P at the Σ9 (114)[11̄0] symmetric tilt grain boundary in fcc Ir, 0.8 solute atoms per nm² by PBEsol (remark: the same calculation in r2SCAN missed its lab check; a lower structure may exist) → lowest segregation energy E_seg,min with respect to the most stable solute site in bulk Ir (negative if bound) -2.12 eV